Computed values

CuMoTe2S6 [P1] was studied in r2SCAN+rVV10, where its density equals 4.22 g/cm³, its energy above competing phases equals 54 meV/atom, its cohesive energy equals 3.67 eV/atom and its states at Fermi level equals 0.15 per eV per atom.

Within r2SCAN+rVV10, AgAsSe3 [P21] is found to have a volume of 24.7 Å³/atom.

Within r2SCAN, Sc2TiMn3Si3 [Amm2, No. 38] is found to have a formation energy of -0.65 eV/atom.

Within r2SCAN, In2Ta2O5 [Pm, No. 6] is found to have a formation energy of -2.28 eV/atom.

Na2SnOsO6 [R3] was studied in r2SCAN, where its bulk modulus equals 78 GPa.

BeAl2GeN4 [Pc, No. 7] was studied in HSE06, where its computed band gap equals 5.36 eV.

Within r2SCAN, BaAuInO4 [P21/m] is found to have a formation energy of -1.66 eV/atom.

Within r2SCAN, Hf7Co6Cu2Sb8 [Imm2, No. 44] is found to have a density of 10.23 g/cm³, an energy above competing phases of 43 meV/atom and a cohesive energy of 4.97 eV/atom.

Within r2SCAN+rVV10, Ti2CO2 [C2/m, No. 12] is found to have a net magnetic moment of 0.00 μB/atom.

CuMn2O3 [Cm, No. 8] was studied in HSE06, where its net magnetic moment equals 0.00 μB/atom.

Within r2SCAN+U, BaNi2Cl6 [Pbcn] is found to have a volume of 23.7 Å³/atom.

Within r2SCAN, the Li2Au5Al (201) surface [Pbam, No. 55] is found to have a work function of 4.48 eV.

Ba3Sn3Bi4 [R3m, No. 160] was studied in r2SCAN, where its net magnetic moment equals 0.00 μB/atom.

Y12Fe2Ni2CuPb [Immm, No. 71] was studied in r2SCAN, where its shear modulus equals 32 GPa and its Young's modulus equals 80 GPa.

Within r2SCAN, L12 TiNi3 is found to have a density of 8.16 g/cm³, an energy above competing phases of 17 meV/atom, a cohesive energy of 5.11 eV/atom and a states at Fermi level of 0.18 per eV per atom.

Within r2SCAN, Tl2MoO6 [P63/mcm] is found to have a formation energy of -1.11 eV/atom.

Be3SiB2 [Ia-3, No. 206] was studied in r2SCAN, where its density equals 2.49 g/cm³, its energy above competing phases equals 1 meV/atom and its cohesive energy equals 4.80 eV/atom.

Within r2SCAN+rVV10, CoHf2Se6 [P-3m1, No. 164] is found to have a volume of 22.6 Å³/atom.

Within r2SCAN+U, Zn2Ni2O5 [Pc, No. 7] is found to have a density of 5.86 g/cm³, an energy above competing phases of 90 meV/atom and a states at Fermi level of 0.15 per eV per atom.

VPdSi [Pnma, No. 62] (double counting: fixed, bands: pbesol, kelvin: 600) was studied in PBEsol+DMFT at 600 K with a fixed double counting, paramagnetic, where its paramagnet's gap by DMFT equals 0.0 eV, its mass enhancement by DMFT equals 1.73, its electronic heat capacity coefficient γ by DMFT, per formula unit equals 9.3 mJ/(mol K²), its paramagnet's largest lasting local moment along one axis by DMFT equals 0.83 μB and its largest instantaneous local moment along one axis by DMFT equals 2.12 μB.

the Hg2S2O7 (101) surface [P2, No. 3] was studied in r2SCAN, where its surface energy equals 0.07 J/m2.

Within r2SCAN, Ti6CrFe5N2 [R-3m, No. 166] is found to have a formation energy of -0.68 eV/atom.

Within optB86b-vdW, CuBi [Pmma, No. 51] is found to have a computed band gap of 0.00 eV. In experiments on CuBi (NiAs type, P63/mmc), the band gap is 0 eV (a metal, no gap).

Ba5SrAuScHf2Ti2O18 [Cm, No. 8] was studied in r2SCAN, where its net magnetic moment equals 0.00 μB/atom.